First-principles data

Crystal & Symmetry & Functional & Average volume per atom [Å3/atom] \\
\hline
TlSe-type In$_{0.5}$Ga$_{0.5}$Se & No. 140 & r2SCAN+rVV10 & 25 \\